Simulation summary

PBE0-D3(BJ)/SMD//B3LYP-D4 predicts that oxidative attack of HO₂⁻ on the Ge–H bond of the germanium model cluster Ge(GeH₃)F₂-H in water (extra explicit H2O: 3, etchant: 1 mol/L, path: alternative to lowest found, mechanism: multistep oxidation) (remark: this method missed its lab check; ωB97M-V's barriers for Ge and SiGe are far above those from measured etch rates) has an overall free-energy barrier ΔG‡ (25 °C, largest climb from the reactants or any earlier minimum) of 106.5 kJ mol⁻¹.

PBEsol + defect scattering theory gives Si_Ti in hexagonal pentatitanium trisilicide (Ti₅Si₃) (P6₃/mcm) (Ti site, Wyckoff position 4d) (remark: not checked against measurements; only the initial slope, as a whole at.% may add far less) a direction-averaged residual resistivity per atomic percent in the dilute limit of 74.9 μΩ cm per at.%.

r2SCAN+rVV10 gives one CO2 molecule in SiO₂ in non-crystalline form (lowest-energy site in one cell, centered 2.8 Å from the nearest atom of the pristine glass, shortest contact C–O 2.84 Å) (remark: not checked against measurements; a learned potential made the glass) an energy of solution from the gas phase (negative if energetically favourable) of -0.47 eV and a change in zero-point energy on dissolution of 0.02 eV.

rev-vdW-DF2 on r2SCAN+rVV10 geometries gives one Hf atom on free-standing graphene with a divacancy whose 4 rim atoms are replaced by O (remark: not checked against measurements; leaving the opening costs more) an energy barrier for passing through the monolayer from the landing site of 1.27 eV.